First-principles data

1. alpha-quartz silica, Zr_Si–V_O center, charge -1, spin 1/2, about C1 symmetry, nucleus: O with 2 Si at 1.59 to 1.68 Å, 3.81 Å from the atom with the most spin: DD-PBE0 on HSE06 geometries isotropic hyperfine interaction with the oxygen-17 nucleus -14.1 MHz, ¹⁷O axial hyperfine parameter b with A∥ = a + 2b -1.51 MHz, ¹⁷O nuclear quadrupole coupling e²Qq/h -5.12 MHz, integrated spin magnetization in the atom's Voronoi volume 0.013 electrons